{"compound": "Co7Cu3", "space_group": "Amm2", "method": "MEAM (force field)", "arithmetic mean of the Voigt and Reuss shear moduli [GPa]": 72.17, "Hill-averaged Young's modulus [GPa]": 191.9}
{"compound": "MgHfTiO5", "space_group": "Amm2", "method": "SevenNet-0 (machine-learned potential)", "arithmetic mean of the Voigt and Reuss shear moduli [GPa]": 59.34, "Hill-averaged Young's modulus [GPa]": 157.1, "Poisson's ratio (Hill)": 0.324, "polycrystalline P-wave velocity [km/s]": 6.469, "isotropic aggregate VS [km/s]": 3.303, "elastic Debye temperature θD [K]": 473.2}
{"compound": "Cd6S5Te", "space_group": "P3m1", "method": "PBEsol", "remark": "doubtful", "arithmetic mean of the Voigt and Reuss shear moduli [GPa]": 13.11, "Hill-averaged Young's modulus [GPa]": 36.51, "elastic stiffness coefficient c11 [GPa]": 73.84, "elastic stiffness coefficient c12 [GPa]": 55.62, "elastic stiffness coefficient c13 [GPa]": 40.48, "elastic stiffness coefficient c33 [GPa]": 90.82}
{"compound": "NaLiTa2O6", "space_group": "R32", "method": "SevenNet-l3i5 (machine-learned potential)", "arithmetic mean of the Voigt and Reuss shear moduli [GPa]": 79.63, "Hill-averaged Young's modulus [GPa]": 199.4, "elastic stiffness coefficient c11 [GPa]": 249.8, "elastic stiffness coefficient c12 [GPa]": 57.33, "elastic stiffness coefficient c13 [GPa]": 89.08, "elastic stiffness coefficient c33 [GPa]": 238.2}
{"compound": "CdZnSn2Sb4", "space_group": "Aem2", "method": "MACE-MPA-0 (machine-learned potential)", "arithmetic mean of the Voigt and Reuss shear moduli [GPa]": 11.32, "Hill-averaged Young's modulus [GPa]": 30.96, "frequency of the highest optical mode at Γ in the computed cell [1/cm]": 175.8, "E − E(I-4 ordering) [meV atom⁻¹]": 18.26, "Poisson's ratio (Hill)": 0.368, "polycrystalline P-wave velocity [km/s]": 3.144}
{"compound": "ZnSnPAs", "space_group": "P3m1", "method": "MACE-MPA-0 (machine-learned potential)", "arithmetic mean of the Voigt and Reuss shear moduli [GPa]": 21.73, "Hill-averaged Young's modulus [GPa]": 57.11, "elastic stiffness coefficient c11 [GPa]": 103.2, "elastic stiffness coefficient c12 [GPa]": 49.90, "elastic stiffness coefficient c13 [GPa]": 21.97, "elastic stiffness coefficient c33 [GPa]": 79.26}
{"compound": "2H-carborundum", "space_group": "P6_3mc", "method": "Tersoff (force field)", "arithmetic mean of the Voigt and Reuss shear moduli [GPa]": 183.0, "Hill-averaged Young's modulus [GPa]": 431.7, "ΔE (vs. R3m phase) [meV atom⁻¹]": 0.00, "Poisson's ratio (Hill)": 0.179, "Vickers hardness predicted by an empirical model [GPa]": 27.64, "polycrystalline P-wave velocity [km/s]": 12.07, "experiment": "SiC (phase not stated): shear modulus 192 GPa (ceramic, armour-grade tile, density 3.154 g/cm3, ultrasonic), Poisson's ratio 0.17 (ceramic grade SiC-1), longitudinal speed of sound 12200 m/s (ceramic, ultrasonic pulse-echo); SiC (α, P63mc): Young's modulus 410 GPa (ceramic, sintered), Vickers hardness 2400 kgf/mm² (pressureless-sintered dense commercial ceramic)"}
{"compound": "aluminum(III) oxide", "space_group": "R-3", "method": "rigid-ion Morse (force field)", "arithmetic mean of the Voigt and Reuss shear moduli [GPa]": 118.9, "Hill-averaged Young's modulus [GPa]": 305.6, "ΔE (vs. C2/m phase) [meV atom⁻¹]": 78.46, "Poisson's ratio (Hill)": 0.285, "polycrystalline P-wave velocity [km/s]": 10.04, "isotropic aggregate VS [km/s]": 5.503, "experiment": "Al2O3 (R-3c): Poisson's ratio 0.24 (cutting-tool ceramic); Al2O3 (corundum, R-3c): shear modulus 163 GPa (polycrystal, 298 K), longitudinal speed of sound 10.52 km/s (ceramic), transverse speed of sound 6.37 km/s (isotropic polycrystalline average); Al2O3 (phase not stated): Young's modulus 380 GPa (fibre)"}
{"compound": "rock-salt lead monosulfide", "method": "PBEsol", "arithmetic mean of the Voigt and Reuss shear moduli [GPa]": 33.17, "Hill-averaged Young's modulus [GPa]": 84.10, "elastic stiffness coefficient c11 [GPa]": 149.0, "elastic stiffness coefficient c12 [GPa]": 15.96, "elastic stiffness coefficient c44 [GPa]": 19.98, "experiment": "shear modulus 31.9 GPa (galena, single crystal, 298 K), Young's modulus 84 GPa (cubic, 293 K, polycrystal average from single-crystal data), C11 127 GPa (galena, single crystal, 298 K), C12 29.8 GPa (cubic), C44 24.8 GPa (galena, single crystal, 298 K)"}
{"compound": "KBa2Ta3O9", "space_group": "P-3m1", "method": "MACE-MPA-0 (machine-learned potential)", "arithmetic mean of the Voigt and Reuss shear moduli [GPa]": 84.46, "Hill-averaged Young's modulus [GPa]": 216.8, "elastic stiffness coefficient c11 [GPa]": 273.5, "elastic stiffness coefficient c12 [GPa]": 107.6, "elastic stiffness coefficient c13 [GPa]": 119.4, "elastic stiffness coefficient c33 [GPa]": 261.4}
{"compound": "B2 cobalt monoaluminide", "space_group": "Pm-3m", "method": "EAM (force field)", "arithmetic mean of the Voigt and Reuss shear moduli [GPa]": 30.34, "Hill-averaged Young's modulus [GPa]": 84.52, "elastic stiffness coefficient c11 [GPa]": 140.6, "elastic stiffness coefficient c12 [GPa]": 126.8, "elastic stiffness coefficient c44 [GPa]": 71.43, "Poisson's ratio (Hill)": 0.393, "experiment": "Young's modulus 294 GPa (B2)"}
{"compound": "Zn4SSe2Te", "space_group": "I-4", "method": "PET-OMAD-S (machine-learned potential)", "arithmetic mean of the Voigt and Reuss shear moduli [GPa]": 27.53, "Hill-averaged Young's modulus [GPa]": 71.80, "elastic stiffness coefficient c11 [GPa]": 83.98, "elastic stiffness coefficient c12 [GPa]": 50.53, "elastic stiffness coefficient c13 [GPa]": 49.26, "elastic stiffness coefficient c33 [GPa]": 83.52}